Crystal & Symmetry & Case & Theory & Remark & Result \\
\hline
Sn4PdRhBa2 & Amm2, orthorhombic & +3% (100) biaxial strain, out-of-plane dimension fixed & r2SCAN & - & ΔE vs. the undeformed cell 16.42 meV/atom; avg. in-plane stress (+ = tension) 3.132 GPa \\
ordered Bi2Te2Se0.5S0.5 & P2/m, monoclinic & -1.5% [010] uniaxial strain & r²SCAN+D3(BJ) & - & ΔE vs. the undeformed cell 1.432 meV/atom; uniaxial tensile stress (negative in compression) -0.926 GPa \\
VTiO4 & I41md, tetragonal & +2% uniaxial deformation along [100], cell otherwise fixed & MACE-MPA-0 (machine-learned potential) & - & ΔE vs. the undeformed cell 3.770 meV/atom; uniaxial tensile stress (negative in compression) 5.008 GPa \\
Sr2Si3 & Cmcm, orthorhombic & biaxially strained by -1.2% in the (001) plane & PBEsol & - & ΔE vs. the undeformed cell 2.185 meV/atom; avg. in-plane stress (+ = tension) -0.953 GPa \\
Zn4Mg2Se5Te & Cm, monoclinic & biaxially strained by +1% in the (100) plane & PET-OMAD-S (machine-learned potential) & - & ΔE vs. the undeformed cell 1.546 meV/atom; avg. in-plane stress (+ = tension) 0.985 GPa \\
SnPt8 & I4/mmm, tetragonal & biaxially strained by +1.6% in the (110) plane & GFN1-xTB (tight binding) & - & ΔE vs. the undeformed cell 1.468 meV/atom; avg. in-plane stress (+ = tension) 0.767 GPa \\
AlCr4CuSe8 & F-43m, cubic & -1% [110] uniaxial strain & PET-OMat-S (machine-learned potential) & - & ΔE vs. the undeformed cell 0.642 meV/atom; uniaxial tensile stress (negative in compression) -0.875 GPa \\
ordered RbTe0.5Se0.5S2 & P1, triclinic & +2.4% uniaxial deformation along [001], cell otherwise fixed & r²SCAN+D3(BJ)-ATM & - & ΔE vs. the undeformed cell 1.247 meV/atom; uniaxial tensile stress (negative in compression) 0.528 GPa \\
Sc2S2Se & Immm, orthorhombic & +1.5% shear, axes [001] and [100] & PET-MAD-S 1.6 (machine-learned potential) & - & ΔE vs. the undeformed cell 0.687 meV/atom; shear stress τ 0.652 GPa \\
Pb3CdSe2Te2 & R-3m & +1.5% biaxial strain in the (11-20) plane, other dimensions held & GFN1-xTB (tight binding) & - & ΔE vs. the undeformed cell 5.914 meV/atom; avg. in-plane stress (+ = tension) 2.159 GPa \\
In3Rh4Sc & R-3m, rhombohedral & +4.5% shear, axes [1-100] and [0001] & PBEsol & - & ΔE vs. the undeformed cell 6.216 meV/atom; shear stress τ 2.710 GPa \\
Se & C2221 & +1% uniaxial strain along [100], other dimensions held & r²SCAN+D3(BJ) & doubtful: it relaxed to a cell whose proportions differ from the given one's by over 8% & ΔE vs. the undeformed cell -0.022 meV/atom; uniaxial tensile stress (negative in compression) 0.381 GPa \\
CuAu3 & Pm-3m, cubic & +2% (111) biaxial strain, out-of-plane dimension fixed & EAM (force field) & - & ΔE vs. the undeformed cell 14.76 meV/atom; avg. in-plane stress (+ = tension) 6.916 GPa \\
Ag2SnS2Te & Cmc21 & +1.5% uniaxial strain along [100], other dimensions held & r2SCAN & - & ΔE vs. the undeformed cell 1.161 meV/atom; uniaxial tensile stress (negative in compression) 0.960 GPa \\
K4Cd4As2BiSb & I4mm & -3.6% biaxial strain in the (110) plane, other dimensions held & PBEsol & - & ΔE vs. the undeformed cell 17.08 meV/atom; avg. in-plane stress (+ = tension) -2.880 GPa \\
wurtzite ZnTe & P63mc & +3% biaxial strain in the (11-20) plane, other dimensions held & CHGNet 0.3.0 (machine-learned potential) & - & ΔE vs. the undeformed cell 14.40 meV/atom; avg. in-plane stress (+ = tension) 2.542 GPa \\